Computed values

PBEsol gives the hexagonal titanium palladium germanide TiPdGe(10-10) surface (P-62m) (3.8 Å film) an average nearest-neighbor distance ⟨dNN⟩ of 2.540 Å, a film thickness (nucleus to nucleus) of 2.482 Å and a separation of the closest pair of atoms of 2.494 Å.
PBE+D3(BJ) gives a sheet of GaSe (P-6m2) (1 layer) an average nearest-neighbor distance ⟨dNN⟩ of 2.463 Å, a thickness excluding van der Waals radii of 4.815 Å and a cell length a of 3.772 Å.
PBEsol gives the (101) surface of Ni2B (I4/mcm) (4.8 Å film) an average nearest-neighbor distance ⟨dNN⟩ of 2.032 Å, a film thickness (nucleus to nucleus) of 3.498 Å and a separation of the closest pair of atoms of 2.027 Å.
PBE+D3(BJ) predicts that a sheet of InSb3SeTe5 (Pm) (2 layers) has an average nearest-neighbor distance ⟨dNN⟩ of 2.947 Å, a thickness excluding van der Waals radii of 17.03 Å and a mean interlayer distance of 9.838 Å.